Simulation summary

Task: estimate the DFT (r2SCAN) result for orthorhombic Sr2CaMgCl8 (space group Cmmm).
Answer: hole mass (harmonic mean over directions) 2.536 m_e

Task: estimate the DFT (r2SCAN) result for tetragonal KLaSn2O6 (space group P4/mmm) (ε = +2.4% along [100], all other strain components zero) (remark: doubtful).
Answer: hole mass (harmonic mean over directions) 1.892 m_e and energy relative to the unstrained cell 6.456 meV/atom